DFT results

| formula | method | formation energy with respect to the binary compounds [meV/atom] |
|---|---|---|
| In₄AsP₃ with a thickness of 1 µm and a doping concentration of 1 × 10¹⁵ cm⁻³ | PBEsol | 4.5 |
| 6 µm of 2H-SiC, doped to 1e16 cm⁻³ | PBEsol | 0.6 |
| 3 × 10¹⁶ cm⁻³ doped, 0.65 µm thick Al₃InP₄ layer | PBEsol | 8.6 |
| AlAs with a thickness of 0.8 µm and a doping concentration of 5 × 10¹⁵ cm⁻³ | PBEsol | 0.0 |